According to DFT (r2SCAN), W at the hcp Ru Σ13 (31-40)[0001] symmetric tilt boundary (substitutional at the most open Ru site, one solute per 0.83 nm²) (remark: this method missed its lab check) has an E_seg relative to a substitutional site in bulk Ru (negative if bound) of -0.28 eV.